Computed values

| Crystal | Space group | System | Theory | Remark | Result | experiment |
|---|---|---|---|---|---|---|
| Zn3SeTe2 | P3m1 | - | PBEsol+D3 | - | lowest zone-centre optic mode frequency (negative when imaginary) 29.15 1/cm | - |
| KYTi2O6 | Amm2 | - | MACE-MPA-0+D3(BJ) (machine-learned potential) | - | lowest zone-centre optic mode frequency (negative when imaginary) -63.34 1/cm | - |
| CoPdSn4 | P4/mmm | - | MACE-MPA-0 (machine-learned potential) | - | lowest zone-centre optic mode frequency (negative when imaginary) 62.34 1/cm | - |
| AgCuAl | I4mm | - | PET-OMAD-S (machine-learned potential) | - | lowest zone-centre optic mode frequency (negative when imaginary) 144.9 1/cm | - |
| CuAu-ordered AlGaN2 | P-4m2 | +2% biaxial strain in the (001) plane | PBEsol | - | lowest zone-centre optic mode frequency (negative when imaginary) 256.8 1/cm | - |
| Y2ScAlO6 | P4/mmm | - | MACE-MPA-0 (machine-learned potential) | - | lowest zone-centre optic mode frequency (negative when imaginary) -288.8 1/cm | - |
| anti-NiAs-type NbN | - | biaxially strained by +1% in the (0001) plane | PBEsol | - | lowest zone-centre optic mode frequency (negative when imaginary) 165.6 1/cm | - |
| Mo2C | Pbcn | at 2.5 GPa | CHGNet 0.3.0 (machine-learned potential) | - | lowest zone-centre optic mode frequency (negative when imaginary) 72.56 1/cm | - |
| Al4PAs3 | I-42m | - | PBE | - | lowest zone-centre optic mode frequency (negative when imaginary) 104.6 1/cm | - |
| PtS2 | P-3m1 | under uniaxial strain of +1.6% in the [1-100] direction | PET-MAD-S 1.6+D3(BJ) (machine-learned potential) | doubtful: it relaxed to a cell whose proportions differ from the given one's by over 8% | lowest zone-centre optic mode frequency (negative when imaginary) 300.6 1/cm | - |
| GeSiO4 | Cmmm | +2.4% [100] uniaxial strain, lateral dimensions fixed | r2SCAN | - | lowest zone-centre optic mode frequency (negative when imaginary) 204.9 1/cm; average high-frequency dielectric constant 3.647 | - |
| CoAgZn2 | P4/mmm | - | PET-MAD-S 1.6 (machine-learned potential) | - | lowest zone-centre optic mode frequency (negative when imaginary) 92.13 1/cm | - |
| TaNbS8 | P422 | - | PBEsol | - | lowest zone-centre optic mode frequency (negative when imaginary) 147.0 1/cm | - |
| AgCu2Ti2 | R3m | - | PET-OMat-S (machine-learned potential) | - | lowest zone-centre optic mode frequency (negative when imaginary) 50.48 1/cm | - |
| CuAuTe | Cmcm | - | PBE | - | lowest zone-centre optic mode frequency (negative when imaginary) 13.08 1/cm | - |
| HgS | P3_221 | - | PBE | - | lowest zone-centre optic mode frequency (negative when imaginary) 33.89 1/cm; average high-frequency dielectric constant 6.340; polarization-averaged long-wavelength refractive index 2.518 | electronic permittivity = 7.9 (α, along c), refractive index = 2.854 (cinnabar, at 589 nm) |